Q: What does r²SCAN linear response, mean field give for rhombohedral CoO2 (No. 166)?
A: The linear-response MFA antiferromagnetic transition temperature T_N is 147 K.

Task: estimate the r²SCAN linear response, mean field result for tetragonal BaFe2Se4 (No. 87) (transition: Néel).
Answer: linear-response MFA antiferromagnetic transition temperature T_N 1921 K

Task: estimate the r²SCAN linear response, mean field result for SrCu2O3 (Cmmm).
Answer: linear-response MFA antiferromagnetic transition temperature T_N 476 K

Q: What does r²SCAN linear response give for orthorhombic V2(PO4)N (No. 43) (transition: Néel)?
A: The linear-response MFA antiferromagnetic transition temperature T_N is 1052 K, the Weiss temperature from linear-response exchange parameters is 442 K, the magnon bandwidth from linear-response theory is 502 meV and the spin-wave velocity vsw from linear-response theory is 35.3 km/s.

Q: What does r²SCAN linear response, mean field give for monoclinic PbFe2Te4 (No. 12)?
A: The linear-response MFA antiferromagnetic transition temperature T_N is 1437 K.

Task: estimate the r²SCAN linear response, mean field result for tetragonal FeSe.
Answer: linear-response MFA antiferromagnetic transition temperature T_N 481 K